transition-state theory on RPBE gives a single Cu adatom on the Al(111) surface whose outermost layer is one-quarter Bi (remark: not checked against measurements; the search for paths was incomplete; a lower route may have been missed; a lower site may have been missed; the adatom is metastable, as it's lower once it enters or rearranges the surface; the adatom is partly embedded, or the surface buckles under it; the added element's arrangement is assumed; the prefactor is assumed, and may be tenfold off; only a scale, as the barrier is under 3 kT) a rate constant k_ex(25 °C) per path for exchange with a surface atom of 1.7e+12 s⁻¹, a rate constant k_ex(100 °C) per path for exchange with a surface atom of 2.7e+12 s⁻¹, a rate constant k_ex(250 °C) per path for exchange with a surface atom of 5.1e+12 s⁻¹ and a rate constant k_ex(400 °C) per path for exchange with a surface atom of 7.8e+12 s⁻¹.
r2SCAN + one-dimensional multiphonon theory with HSE06 coupling predicts that a vacancy of Sb in zinc-blende GaSb in F-43m (net spin 0 μB at charge +1 and 1 μB at charge 0) (remark: one charge is never the lowest (negative U); the carrier changes its orbital on the way; one vibration describes it poorly; other routes probably dominate; such values missed their lab check badly, and real capture can be far faster) has a direct multiphonon electron capture cross-section at 300 K, charge state +1 of 1.3e-15 cm².
PBEsol on HSE06 geometries predicts that an O vacancy (charge 0; 5.6 Å into the amorphous SiO2 from the interface; nearest its centre are Si at 1.3 Å, Si at 1.4 Å and O at 2.3 Å) in a stack of SiO2 on Si0.5Ge0.5(001) pseudomorphic to Si (remark: atoms' shifts narrowly missed their lab check; one small model of the interface; the alloy is an ordered stand-in) has a defect-induced initial-state Si 2p CLS of a single atom at 1.3 Å from the centre of the defect of -0.04 eV, a defect-induced initial-state Si 2p CLS of a single atom at 1.4 Å from the centre of the defect of -0.04 eV, a defect-induced initial-state O 1s CLS of a single atom at 2.3 Å from the centre of the defect of 0.09 eV, an initial-state O 1s core-electron binding energy shift (ΔCEBE) induced by the defect on one atom lying 2.4 Å from its centre, the lower in value of 2 classes at that radius of 0.03 eV, a defect-induced ΔE_B(O 1s) (initial state, one atom 2.4 Å from the defect center, higher of 2 distinct values there) of 0.09 eV and a defect-induced ΔE_B(O 1s) (initial state, averaged over 2 atoms 2.5 Å from the defect center) of 0.03 eV.
optB88-vdW//rev-vdW-DF2 predicts that the reaction SiI3OCH3* → SiI2OCH3* + I* on Si-terminated ZrSi2(021) (axes c < a < b) (remark: the same calculation in rev-vdW-DF2 missed its lab check) has an activation energy from the adsorbed reactant of 0.04 eV and a transition-state energy referenced to the vapor-phase reactant of -0.94 eV.
optB88-vdW//rev-vdW-DF2 predicts that the reaction Ni(tmeda)Cl* → Ni(tmeda)* + Cl* on Al-terminated Ni2Al3(10-11) (tmeda: tetramethylethylenediamine) (remark: this method puts whole depositions too far uphill) has an energy of reaction with all species adsorbed separately of 0.13 eV.
transition-state theory with Eckart tunneling on ωB97M-V//ωB97X-D3(BJ) gives the gas-phase formation of SiF3OCH(CH3)2 and HF from SiF4 and CH3CH(CH3)OH by protonolysis (remark: this method missed its lab check on rates) a log10 of the ratio of reaction rate to collision rate at 100 °C in the high-pressure limit of -14.6, a log10 of the ratio of reaction rate to collision rate at 200 °C in the high-pressure limit of -12.7, a log10 of the ratio of reaction rate to collision rate at 300 °C in the high-pressure limit of -11.4 and a log10 of the ratio of reaction rate to collision rate at 400 °C in the high-pressure limit of -10.5.
DD-PBE0 on HSE06 geometries gives the Ta interstitial (Ta_i) in α-Al2O3 (charge 0, spin 1/2, about C1 symmetry, nucleus: Al with 5 O at 1.79 to 2.05 Å, 2.31 Å from the atom with the most spin) a ²⁷Al quadrupolar coupling constant of -14.4 MHz and a net spin within the atom's Voronoi cell of 0.008 electrons.
r2SCAN+rVV10//rev-vdW-DF2 gives SiH4/NbSi2(10-12) (Si termination, N(CH3)2 precoverage 3.9 nm⁻²) (1.53 nm² cell) (remark: the same calculation in rev-vdW-DF2 missed its lab check on clean surfaces; the layer rearranges into a higher form than its reference, and a lower one may exist; it may split as it lands) a binding energy to the surface (negative if bound) of -0.35 eV.
HSE06 on r2SCAN+rVV10 geometries predicts that beryllium- and zirconium-codoped wurtzite AlN, with 4.17% and 4.17% of cation sites occupied, respectively (stress-free, one quasi-random Al44Be2Zr2N48 cell, lowest unconstrained path found for polarization reversal in 48 formula units) has a computed bandgap energy (at the transition state) of 4.55 eV.
r2SCAN ΔSCF predicts that an O atom (bonded to 2 Zr at 2.17 to 2.28 Å, 1 Hf at 2.21 Å and 1 La at 2.54 Å; bonded to the added La; 4.0 Å into the orthorhombic Hf0.5Zr0.5O2 from the electrode's outer plane that the polarization points towards) at La on Hf's site (2.4 Å into the orthorhombic Hf0.5Zr0.5O2 from the electrode's outer plane that the polarization points towards) in a stack of orthorhombic Hf0.5Zr0.5O2 between W(001) electrodes (remark: atoms' shifts narrowly missed their lab check; one small model of the interface) has a defect-induced shift in the O 1s binding energy of the same atom of -0.23 eV.
DFT-r2SCAN predicts that interstitial hydrogen in amorphous indium hafnium oxide (In:Hf = 5:1) (charge -1, with H bonded to In at 1.77 Å, In at 1.99 Å, and 2.33 Å from the nearest O) (remark: a learned potential made the glass; this method's wavenumbers just missed their lab check) has a highest harmonic vibrational frequency of H of 1695 cm^-1 and a Bader charge on H of -0.43 e.
DFT-r2SCAN predicts that an O atom (bonded to 1 Ga and 3 Zn; 2.72 Å from the defect) at an O vacancy holding one H (charge -1; as H on metal; the missing O was bonded to 1 Ga and 3 Zn; nearest metals Zn at 1.6 Å, Zn at 2.2 Å, Zn at 2.2 Å, Ga at 2.3 Å and Zn at 3.3 Å) in amorphous oxide of Ga and Zn in the atomic ratio 1:5 (remark: such values missed their lab check; a learned potential made the glass; it may ionize in a larger cell; metals trap two of the electrons, and in HSE06 such forms are almost never as stable as charge +1; the sign means little, as η is near 1) has a nuclear quadrupole coupling constant C_Q of ¹⁷O of -3.12 MHz and an EFG tensor asymmetry of 0.93.